{"compound": "TiN(111) covered by a complete O layer continuing the N sublattice, with H on one third of the O atoms", "system": "reaction O-H* + butanal → O-(butanal·H)*, cell footprint 0.93 nm²", "method": "r²SCAN+rVV10", "H–O separation at the saddle point for the bond that forms [angstrom]": 1.11, "C–O separation at the saddle point for the bond that forms [angstrom]": 2.05, "dTS(O–H) of the bond cleaved in the reaction [angstrom]": 1.34, "lower bound on the imaginary frequency of the transition state [cm^-1]": 393, "ZPE correction to the transition-state energy, relative to the separated reactants [eV]": 0.01}
{"compound": "amorphous Al2O3 on β-Ga2O3(-201)", "system": "Ga atom (bonded to 1 H at 1.74 Å and 3 O at 1.79 to 1.82 Å; bonded to the added H; 0.6 Å into the β-Ga2O3 from the interface) at an O vacancy with added H (charge +1; 1.0 Å into the β-Ga2O3 from the interface) in a stack", "method": "HSE06 ΔSCF", "remark": "atoms' shifts narrowly missed their lab check; one small model of the interface; the glass has partly ordered", "Ga 2p CLS vs. the same atom with the defect absent [eV]": 0.84}
{"compound": "V(SiH3)2 + SiH3 dissociation channel of the isolated V(SiH3)3 molecule", "method": "ωB97M-V//ωB97X-D3(BJ)", "remark": "not checked against measurements", "bond dissociation energy at 0 K [eV]": 1.53}
{"compound": "amorphous In-Ga-O with In:Ga = 1:1", "system": "In atom (with a share of the trapped electrons; neighbours O at 2.11, 2.17, 2.17, 2.37 and 2.41 Å; nearest metal In at 2.70 Å; 3.04 Å from the defect) at interstitial H (charge -1; as a hydroxyl; nearest metals In at 2.6 Å, In at 2.7 Å, Ga at 2.8 Å, In at 2.8 Å and In at 3.0 Å)", "method": "r2SCAN", "remark": "a learned potential made the glass; the structure isn't a minimum in HSE06; metals trap two of the electrons, and in HSE06 such forms are almost never as stable as charge +1; includes a lasting rearrangement of the glass", "ns(defect) − ns(no defect) within the same atom's sphere": 0.06}
{"compound": "gas-phase electron-impact dissociative ionization e + MoCl(CO)2 → Mo(CO)2⁺ + Cl + 2e", "method": "r²SCAN-D4//ωB97X-D3(BJ)", "remark": "not checked against measurements; a ground state's spin is unsure", "Eth (thermochemical, 0 K) [eV]": 11.64}
{"compound": "gas-phase reaction Hf(OH)(OMe)3 → Hf(OH)(OMe)2 + OMe", "method": "PBE0-D3(BJ)", "remark": "not checked against measurements", "bond dissociation enthalpy at 298 K [kJ/mol]": 462.5, "reaction entropy at a temperature of 298 K and a pressure of 1 bar [J/(mol K)]": 163}
{"compound": "C dangling bond (backed by three C, a C on a Si site of the top layer) with P in place of the C near the interface of SiO2 on the polar faces of 4H-SiC (model 4)", "system": "1.1 Å deep in 4H-SiC, interface 1, Si-face (0001) 4H-SiC/SiO2", "method": "r2SCAN", "remark": "one site in one model; the same calculation in HSE06 missed its lab check", "thermodynamic transition level ε(+1/0) relative to the 4H-SiC valence band maximum [eV]": 0.34}
{"compound": "alpha-Ga2O3", "system": "As-on-O substitution, q = -1, defect density 1×10²⁰ cm⁻³, without phonon-carrier scattering, orientational average", "method": "PBEsol (partly with r²SCAN force constants) + T-matrix and Boltzmann transport", "remark": "the same calculation in r2SCAN missed its lab check on dopants that give free carriers; the defect's scattering is probably a little low", "decrease in the lattice contribution to the thermal conductivity at room temperature [%]": 30, "increase in thermal resistivity at room temperature [m K/kW]": 28}
{"compound": "ionizing collision of an electron with a free NiF molecule yielding Ni + F⁺ + 2e", "method": "ωB97M-V//ωB97X-D3(BJ)", "remark": "not checked against measurements", "Eth (thermochemical, 0 K) [eV]": 21.92}
{"compound": "NaAuSn", "space_group": "Pnma", "system": "r2SCAN structure, axes b < a < c", "method": "r²SCAN with spin–orbit coupling + Boltzmann transport with a constant relaxation time", "remark": "the same calculation in r2SCAN missed its lab check on Hall coefficients for a constant mean free path", "ordinary low-field Hall coefficient RH for B ∥ a at 295 K (negative for electrons) [×10⁻¹⁰ m³/C]": 1.27, "initial slope dρ_H/dB of the ordinary Hall resistivity for B ∥ b at 295 K (negative if electron-like) [×10⁻¹⁰ m³/C]": -2.73, "ordinary part of the weak-field Hall coefficient at 295 K for H//c (RH < 0 if electron-like) [×10⁻¹⁰ m³/C]": -3.63, "ordinary ⟨RH⟩ (295 K, B → 0, orientation average) [×10⁻¹⁰ m³/C]": -1.70}
{"compound": "one Al atom on suspended graphene with a H-saturated double vacancy, each of its 4 edge atoms bearing one H", "method": "RPBE on r²SCAN+rVV10 geometries", "remark": "not checked against measurements", "penetration barrier through the sheet from the landing site [eV]": 1.57}
{"compound": "MoOCl2 surface species on a Mo3Si(110) slab with silicon termination", "method": "RPBE//rev-vdW-DF2", "remark": "the same calculation in rev-vdW-DF2 missed its lab check; some starts fell apart, so it may be short-lived", "adsorption energy, with more negative values meaning stronger binding [eV]": -2.23, "E_f (vs. Mo(s), HCl(g), H2O(g), H2(g)) [eV]": -1.66}